HfZrCN (R3m), (112̄0) slab, 8.2 Å thick film; vdW-DF; DOS within ~0.2 eV of EF 0.276 states/eV per atom
Y₂Sc₆AlGaN₁₀ (P1); DFT (PBEsol) (remark: doubtful: the gap is so narrow that the bands may be inverted); electron effective mass 0.26 m₀
Ti₄Nb₃Al₉ (P4/mmm), Zr replacing Ti (ZrTi) (site 3 of 3), on 1 of 8 sublattice sites; DFT (r2SCAN); DOS within ~0.4 eV of EF 0.575 states/eV per atom
Sc₂TiSiO₇ (Cm), neutral O vacancy defect (VO) (site 3 of 5), periodic cell with 33 atoms; DFT (PBE); mean radial displacement of the defect's first coordination shell (positive outward) -0.295 Å; largest atomic shift in the host crystal 0.320 Å
Sb₂SeTe₂, sheet; revPBE; computed band gap 0.86 eV
3R-MoSe2 (R3m), sheet, 2 layers; PBE+D2; electron affinity χ 3.88 eV
MgZnTe₂ (R3m), neutral Zn vacancy defect (VZn) (site 1 of 2), 32-atom supercell, referenced to the pure elements; PBE+D3(BJ) (remark: doubtful: it includes the strain energy of another functional's geometry); ΔEf 2.64 eV
Al₃N₂As, (100) film, ~10 Å thick, indexed on the ordered crystal's axes, outermost As replaced by P; PBE+D4; computed band gap 1.30 eV
HfTi₃Si₈ (C222), Zr replacing Ti (ZrTi) (site 2 of 2), on 1 of 6 sublattice sites; DFT (LDA); DOS within ~0.4 eV of EF 0.333 states/eV per atom
W2Mo2S7Se (Pm), neutral Se-on-S antisite (site 6 of 7), 24-atom cell, from the pure elements; DFT (PBE) (remark: doubtful: it includes the strain energy of another functional's geometry); ΔEf 0.61 eV
B2CSe (R3m); LAK; computed band gap 1.05 eV
MgCoGeO4 (Imma), neutral Mg-on-Co antisite, 28-atom cell; BLYP; total spin magnetic moment of the cell 3 Bohr magnetons; largest on-site spin moment 2.529 Bohr magnetons